Computed values

Ti₅RhPd₄ (P4/mmm), hafnium substitutional on titanium (Hf_{Ti}) (site 3 of 3), 1 out of 20
functional: r2SCAN meta-GGA
electronic density of states near the Fermi level (within about 0.4 eV): 1.141 states/eV per atom

Nb₄AuSiC₂ (P-6m2), nitrogen substitutional on carbon (N_{C}), 1 out of 8
functional: vdW-DF2
electronic density of states near the Fermi level (within about 0.4 eV): 0.515 states/eV per atom